HSE06 on r²SCAN+rVV10 geometries predicts that a freestanding HfO2 membrane with (101) faces and 5 cation layers, derived from the polar oIII polymorph (Pca2_1) (polar axis [001], no adsorbates) (remark: not checked against measurements; it may have no barrier to the lower form; only metastable; the k-mesh can miss a band edge) has an Eea relative to the bulk conduction-band edge (positively polarised face) of 0.42 eV.

r²SCAN+rVV10 predicts that an antipolar o-Hf0.5Zr0.5O2 (211) film (Pbca, freestanding, 5 cation layers thick) (bare slab biaxially strained by -3%, Hf and Zr on alternating cation planes, indices based on a 10.0 × 5.2 × 5.1 Å unit cell) (remark: not checked against measurements; the k-mesh can miss a band edge) has a bulk-referenced EA on the higher-vacuum-level side of the slab of 3.19 eV and an EA (bulk band edge, lower-vacuum-level surface) of 2.52 eV.